Computed values

Within r²SCAN, BaCo2Si2 (I4/mmm) is found to have a ρ0λ within the basal plane of 30.59 10⁻¹⁶ Ω m², a ρλ along the c-axis of 20.70 10⁻¹⁶ Ω m², a VRH Poisson's ratio of 0.221, a speed of sound (longitudinal, polycrystalline) of 5.194 km s⁻¹, a vt (polycrystal) of 3.109 km s⁻¹ and a Debye temperature derived from elastic moduli of 386.0 K.

Within HSE, tetragonal barium calcium molybdenum oxide (BaCaMo2O8) (No. 82) is found to have a formation energy per atom of -2.58 eV atom⁻¹.